Simulation summary

trigonal Zr3CN2 in P-3m1, #164, neutral native N interstitial, 24-atom cell by DFT (PBEsol) → electronic density of states near the Fermi level (within about 0.4 eV) 0.251 states/eV per atom
hexagonal TiAs in P63/mmc, #194, As-site Sn (site 2 of 2), 1 in 16 by DFT (PBE) → electronic density of states near the Fermi level (within about 0.4 eV) 0.565 states/eV per atom
NbS2, neutral S monovacancy in a sheet, 36-atom cell by PW91 → electronic density of states near the Fermi level (within about 0.4 eV) 0.571 states/eV per atom
trigonal NbWCN in P3m1, #156 by DFT (PBEsol) → electronic density of states near the Fermi level (within about 0.4 eV) 0.273 states/eV per atom
AlB2-type LuSi2, neutral Si monovacancy, 36-atom cell by DFT (PBE) → electronic density of states near the Fermi level (within about 0.4 eV) 0.447 states/eV per atom
orthorhombic YScTa2Ga4As4 in C222, #21, neutral As monovacancy (14-fold site), 24-atom cell by DFT (PBEsol) → electronic density of states near the Fermi level (within about 0.4 eV) 0.543 states/eV per atom
tetragonal InPb in I-4m2, #119 by optB88-vdW → electronic density of states near the Fermi level (within about 0.4 eV) 0.574 states/eV per atom
B1 YBi by DFT (PBE) → electronic density of states near the Fermi level (within about 0.4 eV) 0.156 states/eV per atom, Voigt–Reuss–Hill shear modulus 30.61 GPa, modulus of elasticity (Hill average) 77.34 GPa, single-crystal elastic constant C11 129.0 GPa, single-crystal elastic constant C12 17.15 GPa, single-crystal elastic constant C44 19.96 GPa